Calculated properties

- Rb2SnH6 (Fm-3m): r²SCAN+SOC electron effective mass m* 0.41 m_e
- Al6Si5 (R-3c, #167): PBEsol electron effective mass m* 0.25 m_e
- ZrPt2SSe5 (Cm): rVV10 electron effective mass m* 0.52 m_e
- O6SSb2 (C2/c, #15): HSE06 electron effective mass m* 1.08 m_e
- ordered KBa0.5Sr0.5I3 (C2/m, #12): r²SCAN+rVV10+SOC electron effective mass m* 0.75 m_e
- Cu2O4SiZn (C2/m, #12): r²SCAN electron effective mass m* 0.54 m_e
- LaLuSe3 (Pnma): r²SCAN electron effective mass m* 1.12 m_e
- Hg2S3SeSi (P1, #1): PBEsol electron effective mass m* 0.17 m_e
- ScTlSSe (P-6m2): optB88-vdW (remark: doubtful) electron effective mass m* 1.05 m_e
- ordered Cs1.5Rb0.5S (P-4m2, #115): LDA electron effective mass m* 0.33 m_e
- Br3ClK2O2Os (Fmm2, #42): r²SCAN+D3(BJ)-ATM (remark: doubtful) electron effective mass m* 0.86 m_e
- CdHgSeS (Cc): r²SCAN electron effective mass m* 0.05 m_e
- ordered Zn1.5Cd0.5OSe (C2, #5): mTASK electron effective mass m* 0.16 m_e
- Fe2NaS4Tl (C2, #5): optB86b-vdW+U electron effective mass m* 1.35 m_e
- BBaO3 (P1, #1): r²SCAN electron effective mass m* 0.87 m_e
- ordered Sc0.5In0.25Al0.25N (R-3m, #166): mBJ electron effective mass m* 0.66 m_e
- CsScSe2 (P-3m1, #164): r²SCAN electron effective mass m* 0.62 m_e
- S6Sc3Y (Cm, #8): LDA (remark: doubtful) electron effective mass m* 0.64 m_e
- PbMg3SeTe3 (Pmm2): r²SCAN+rVV10 electron effective mass m* 0.46 m_e
- ordered Mg0.25Zn0.75S0.5Te0.5 (R3m, #160): r²SCAN electron effective mass m* 0.18 m_e
- AgAs4Ba4Li3 (Imm2, #44): TASK (remark: doubtful) electron effective mass m* 0.37 m_e
- AsBa4BiHg2Sb2 (Pm, #6): HSE06 (remark: doubtful) electron effective mass m* 0.29 m_e
- ordered Rb0.5Li0.5HI2 (I222, #23): LDA (remark: doubtful) electron effective mass m* 0.34 m_e
- Hf2IrNbO8 (Cmm2, #35): PBEsol (remark: doubtful) electron effective mass m* 0.64 m_e
- ordered MgAl0.75Ga0.25AsO (P1, #1): HSE06 electron effective mass m* 0.22 m_e
- HgMg5S3Se3 (P3m1, #156): r²SCAN electron effective mass m* 0.25 m_e
- CaMgO8Y4 (Amm2, #38): r²SCAN+D3(BJ) electron effective mass m* 0.87 m_e
- ordered Al1.5Ga0.5S2Se (Cm, #8): vdW-DF3-opt1 electron effective mass m* 0.42 m_e
- InLaSe3 (Pnma, #62): HSE06 electron effective mass m* 0.44 m_e
- AlKSe2 (C2, #5): PBEsol electron effective mass m* 0.30 m_e
- ordered Mg0.5Zn0.5SiP2 (I-4, #82): GLLB-SC electron effective mass m* 0.35 m_e
- Al7P4As3 (R3m): EV93 electron effective mass m* 0.36 m_e